DFT results

Compound	Case	Method	Remark	Result
the gas-phase abstraction Pt(acac)2 + OH → Pt(CH3C(O)CHC(CH2)O)(acac) + H2O	acac: acetylacetonate	ωB97M-V//ωB97X-D3(BJ)	this method missed its lab check on transition metals' reaction enthalpies	molar reaction enthalpy ΔrH at T = 298 K -94.3 kJ mol⁻¹; free enthalpy of reaction ΔrG at 100 °C and 1 bar -99.6 kJ mol⁻¹; free enthalpy of reaction ΔrG at 200 °C and 1 bar -101.3 kJ mol⁻¹; free enthalpy of reaction ΔrG at 300 °C and 1 bar -103.2 kJ mol⁻¹; free enthalpy of reaction ΔrG at 400 °C and 1 bar -105.1 kJ mol⁻¹
gas-phase ligand exchange between AlCl3 and AlH3 to form AlHCl2 and AlH2Cl	-	PBE0-D3(BJ)//ωB97X-D3(BJ)	not checked against measurements	molar reaction enthalpy ΔrH at T = 298 K -18.4 kJ mol⁻¹